Computed values

When solid Pd(C12H28NP2Te2)2 (C12H28NP2Te2 has SMILES CC(C)P(=[Te])(N=P([Te-])(C(C)C)C(C)C)C(C)C) (molecular crystal, space group P-1, 1 formula unit per primitive cell) is calculated with rev-vdW-DF2, the lowest Γ-point optical phonon wavenumber is 33 cm-1.